DFT results

free-standing (001) slab of antipolar orthorhombic (Pbca) Hf0.5Zr0.5O2 with 6 cation layers, (hkl) in the 10.0 × 5.2 × 5.1 Å cell setting, Hf/Zr ordered in alternate planes, in-plane εxx = εyy = -3%, no adsorbates; one-shot HSE06 on r2SCAN+rVV10 orbitals and geometries (remark: not checked against measurements; it may have no barrier to the lower form; only metastable); surface energy (mean of both faces, relative to the equally strained crystal) 1.75 J/m²; energy relative to the bulk monoclinic (P21/c) phase without strain 598.4 meV per cation
Si0.5Ge0.5(100)-(2×1) slab whose dimer atoms each carry one H, F atom (in C5H3F6O2; bonded to C; one of 6 alike) of reacted hexafluoroacetylacetone (enol) (turned into C5H3F6O2 (with H from the slab, on Si)), adsorption density 0.82 nm⁻²; HSE06 ΔSCF on r2SCAN+rVV10 geometries (remark: not checked against measurements; one random arrangement of the alloy; other products may be lower); core-level F 1s binding-energy shift (relative to F bonded to C in gaseous Hhfac, a mean over 6 such atoms) -1.74 eV